Simulation summary

the learned potential PET-OMATPES (at r2SCAN+U's structures) predicts that CoO4Sr3 (No. 15) has an energy above the mixture or the other candidate (machine-learning potential) of 7 meV atom⁻¹ and a MLIP pressure at the DFT cell of -1 GPa.